Simulation summary

At the r2SCAN level, monoclinic LaY$_2$Ni$_4$Zn$_2$ (C2/m) shows a volume of 18.1 Å³ per atom.
According to r2SCAN, tetragonal ZrRh$_4$Zn$_2$Al (P4/mmm) has a volume of 14.3 Å³ per atom.
According to r2SCAN, tetragonal ZrInAl$_2$ (P4/mmm) has a volume of 18.8 Å³ per atom.
At the r2SCAN level, tetragonal CrNi$_9$Sn$_2$ (P4/mmm) shows a volume of 12.0 Å³ per atom.